Calculated properties

Task: estimate the r2SCAN result for a Zn atom (neighbours O at 1.88, 2.03, 2.03 and 2.15 Å; nearest metal Ga at 2.82 Å; 2.36 Å from the defect) at an O vacancy (charge +2; the missing O was bonded to 1 Ga and 2 Zn; nearest metals Ga at 2.2 Å, Zn at 2.4 Å, Zn at 2.6 Å, Ga at 3.2 Å and Ga at 3.5 Å) in amorphous In-Ga-Zn oxide (In:Ga:Zn = 1:4:1) (remark: such values missed their lab check; a learned potential made the glass; includes a lasting rearrangement of the glass).
Answer: ⁶⁷Zn C_Q 50.4 MHz and asymmetry η<sub>Q</sub> of the quadrupole coupling tensor 0.39

Task: estimate the r2SCAN result for the H-Sn pair (H<sub>i</sub>–Sn<sub>Hf</sub>) in monoclinic hafnium(IV) oxide (spin-polarized, total moment 0 μB at charge state +1 and 1 μB at charge state 0) (remark: one charge is never the lowest (negative U); such energies were too low in their lab check).
Answer: vertical photoionization energy for electron emission from charge state 0 2.13 eV